## amorphous In-Zn oxide (In:Zn = 1:1), O atom (bonded to 2 In and 2 Zn at 2.00 to 2.17 Å), defect-free, quenched sample 7
DFT (r2SCAN) results
remark: such values missed their lab check; a learned potential made the glass
C_Q (e²qQ/h) of ¹⁷O: -2.48 MHz
quadrupolar asymmetry: 0.77

## single Cl-for-O substitution in an amorphous oxide with cation composition In:Ga:Zn = 3:1:1, on the site of a host O formerly bound to In (2.10 Å), In (2.18 Å), In (2.23 Å) and In (2.40 Å)
DFT (r2SCAN) results
remark: a learned potential made the glass; not checked against measurements; one site in one model; includes a lasting rearrangement of the glass
energy change on filling the oxygen vacancy from ½Cl2 (charge +2 before and +1 after, Fermi level at the conduction band edge, negative if favourable): -2.48 eV

## SiH3N(CH3)2* → N(CH3)2* + SiH3* on Cp-precovered (1.9 nm⁻²) Co/Si-terminated CoSi(100), supercell area of 1.56 nm²
RPBE//rev-vdW-DF2 results
remark: the clean surface's cell may differ in width
ΔE_TS relative to the clean surface (gas-phase reference for both): 0.39 eV

## aqueous complexation of [TiO(H2O)5]²⁺ by C2H8O7P2 yielding [Ti(C2H8O7P2)(OH)2(H2O)2]²⁺ + 2 H2O, ligand, in any protonation state: 1-hydroxyethane-1,1-diphosphonate
PBE0-D3(BJ)/SMD//B3LYP-D4 with 12 explicit outer waters results
remark: not checked against measurements, and ωB97M-V/SMD's mean absolute error on binding constants is 2.5 log units; a species often fell apart among outer waters
log K value for the reaction at 25 °C: 6.8